Computed values

According to PBE+U, LiVSi2O6 in C2/c has a formation energy of -2.98 eV/atom. At the MACE-MPA-0 (machine-learned potential) level, TaO2 (tantalum dioxide) in I41/amd, No. 141 shows a formation energy of -2.75 eV/atom.